Simulation summary

r²SCAN+D3(BJ) gives zircon-type yttrium orthovanadate a maximum zone-centre vibrational frequency of the computational cell of 921.0 cm⁻¹.
PET-OMAD-S (machine-learned potential) predicts that triclinic In2GaAsPSb (space group P1) has a maximum zone-centre vibrational frequency of the computational cell of 334.1 cm⁻¹ and an alloy formation enthalpy from the Cm parent compounds In2GaAs2Sb and In2GaP2Sb of -3.158 meV per atom.
DFT (LDA) gives monoclinic ordered Hf0.5Zr0.5S2 (space group P2/m) a maximum zone-centre vibrational frequency of the computational cell of 344.1 cm⁻¹.
DFT-PBEsol gives cubic YOH (space group F-43m) a maximum zone-centre vibrational frequency of the computational cell of 1079 cm⁻¹.